Computed values

At the GGA-PBEsol level, F substituting for O (4-fold site) in Zr3SiO8 (I-42m) (1 in 32) shows a substitution energy of 1.78 eV. At the GGA-PBEsol level, oxygen replacing nitrogen in hexagonal ZnTi3N (P63/mmc, hexagonal) (on 1 of 6 sublattice sites) shows a substitution energy of -1.53 eV. According to r²SCAN, scandium replacing iron in cubic Fe3Ge (Pm-3m, cubic) (on 1 of 24 sublattice sites) (remark: doubtful) has a substitution energy of -0.26 eV. At the r²SCAN level, Zn substituting for Pd (site 2 of 2) in D022 NbPd3 (I4/mmm) (1 in 27) shows a substitution energy of 0.37 eV. According to LDA, phosphorus replacing sulfur (site 6 of 6) in triclinic Hg3Cd4S6Se (P1, triclinic) (on 1 of 12 sublattice sites) (remark: doubtful: it includes the strain energy of another functional's geometry) has a substitution energy of 1.86 eV. According to r2SCAN+D3(BJ), lithium replacing bismuth in tetradymite-type Bi2Se2Te (on 1 of 14 sublattice sites) has a substitution energy of 0.05 eV. At the GAM level, iodine replacing tellurium in tetragonal Cu2AgSbTe4 (I-42m, tetragonal) (on 1 of 20 sublattice sites) shows a substitution energy of -0.35 eV. According to LDA, F substituting for C in AgBC4N4 (P-43m) (1 in 12) (remark: doubtful: it includes the strain energy of another functional's geometry) has a substitution energy of 1.42 eV. According to HSE, As substituting for Ge (site 2 of 2) in V12SnGe3 (Pmmm) (1 in 6) has a substitution energy of -0.76 eV. According to BLYP, Re substituting for Si in Y5Si3 (P63/mcm) (1 in 12) (remark: doubtful: it includes the strain energy of another functional's geometry) has a substitution energy of 2.06 eV. At the r2SCAN+SOC level, tungsten replacing niobium in hexagonal MoNb2Zr3N6 (P-6m2, hexagonal) (on 1 of 8 sublattice sites) (remark: doubtful: it includes the strain energy of another functional's geometry) shows a substitution energy of 2.26 eV. According to r²SCAN, gold replacing copper (next to 5 In and 9 Ni) in trigonal In4Cu3Ni5 (P3m1, trigonal) (on 1 of 9 sublattice sites) has a substitution energy of 0.18 eV.